Calculated properties

* Ge1 Hf1 Mo1 (Pnma): r2SCAN meta-GGA formation energy per atom -0.59 eV/atom